DFT results

Formula  Symmetry  Theory  Result
SrZnSn  P63/mmc  r2SCAN  density of electronic states g(E) within roughly 0.2 eV on either side of the Fermi level 0.229 states/eV per atom
chlorogermane  Cmc2₁, #36  PET-OMat-S+D3(BJ) (machine-learned potential)  softest optical mode frequency at q = 0 (negative if unstable) 48.98 cm⁻¹
CHf₂S  R3m, #160  SCAN  formation enthalpy -1.5 eV/atom
BaIn₃Mg  I4̄m2, #119  r2SCAN+rVV10  average volume per atom 29 Å^3/atom